Crystal & System & Theory & Remark & Result \\
\hline
clean Ta(110) surface & surface Ta atom (bonded to 10 Ta, and to Si of the adsorbate; level with the adsorbate-free surface's top heavy atom) beside reacted SiF4 (split into F3Si (on Ta) and F (on Ta)), coverage 0.81 per nm² & PBEsol ΔSCF on r2SCAN+rVV10 geometries & its lab check passed, but had no case like this; other products may be lower & Ta 4f7/2 binding energy (referenced to the Fermi level, calibrated to one measured line) 21.64 eV; binding energy offset of the tantalum 4f7/2 photoemission peak from the substrate's own peak 0.08 eV \\
bare cubic TaN(100), distorted & surface Ta atom (bonded to 5 N, and to 2 C of the adsorbate; 0.6 Å below the adsorbate-free surface's top heavy atom; one of 2 alike) beside intact adsorbed benzene, coverage 0.65 per nm² & RPBE ΔSCF on r2SCAN+rVV10 geometries & its lab check passed, but had no case like this; the thin slab distorts; the surface is metastable, as it has a lower form; the slab is probably too thin, so it may be 0.4 eV off; its calibration, in a metal, may not carry over & Ta 4f7/2 binding energy (referenced to the Fermi level, calibrated to one measured line) 23.78 eV \\